crystal & space group & theory & remark & result & experiment \\
\hline
orthorhombic Al2Ga4Au3 (010) surface & Immm & DFT-r2SCAN & - & vacuum work function 4.69 eV & - \\
orthorhombic vanadium(V) oxide & Pnma & r2SCAN+rVV10 & - & theoretical density 3.49 g/cm^3; cohesive energy of the solid 5.91 eV/atom & V2O5 (Pmmn): cohesive energy = 5.6292 eV per atom (0 K); V2O5 (α, Pmmn): density = 3.4 g/cm³ \\
hexagonal Fe3YSi2 (0001) surface & P63/mmc & DFT-r2SCAN & - & vacuum work function 2.77 eV & - \\
GdV & C2/m & DFT-r2SCAN & the magnetic order is undecided & net spin moment 4.04 μ_B/atom & - \\
Ni2O(SO4)2·9H2O & P1 & HSE06+D3 & - & calculated E_g^dir 3.13 eV; theoretical density 2.38 g/cm^3 & - \\
CrSbF10 & P21/c & r2SCAN+U+rVV10 & - & bulk modulus K 17 GPa & - \\
monoclinic Cr3NiO6 & Pc & r2SCAN+U & - & formation energy from the elements -2.03 eV/atom & - \\
rhombohedral V3Te2Se & R-3m & r2SCAN+rVV10 & - & theoretical density 6.37 g/cm^3; decomposition energy ΔE_d (compound minus competing phases) 65 meV atom⁻¹; cohesive energy of the solid 4.46 eV/atom & - \\
MnCoPt & P-3m1 & DFT-r2SCAN & - & maximum on-site magnetic moment 3.94 μ_B; saturation magnetic polarisation J_s 0.57 T; magnitude of the spin polarisation P at the Fermi energy 33 %; ferromagnetic stabilization energy relative to the lowest competing magnetic order -63 meV per magnetic atom & - \\
tetragonal MoTiZn2N4 & I4/mmm & DFT-r2SCAN & the magnetic order is undecided & net spin moment 0.09 μ_B/atom & - \\
cubic PdRhCo6 & Fm-3m & DFT-r2SCAN & - & maximum on-site magnetic moment 2.11 μ_B; saturation magnetic polarisation J_s 1.60 T; magnitude of the spin polarisation P at the Fermi energy 55 %; ferromagnetic stabilization energy relative to the lowest competing magnetic order 165 meV per magnetic atom & - \\
BaWC2 & P1 & r2SCAN+rVV10 & the magnetic order is undecided & net spin moment 0.01 μ_B/atom & - \\
orthorhombic RuGa2O6 & Pna21 & DFT-HSE06 & - & maximum on-site magnetic moment 0.81 μ_B; saturation magnetic polarisation J_s 0.00 T; ferromagnetic stabilization energy relative to the lowest competing magnetic order -4 meV per magnetic atom & - \\
tetragonal WNbB2 (110) surface & I41md & DFT-r2SCAN & - & surface energy 2.95 J/m2 & - \\
Ba2Sc2Te5 & Pnma & DFT-r2SCAN & - & mean atomic volume 33.8 Å³/atom & - \\
cubic AlCo2S4 & Fd-3m & DFT-PBEsol & - & mean atomic volume 15.2 Å³/atom & - \\